Task: estimate the r2SCAN result for the (110) surface plane of HfZrAg (I4mm, no. 107) (9.0 Å film).
Answer: vacuum work function 3.77 eV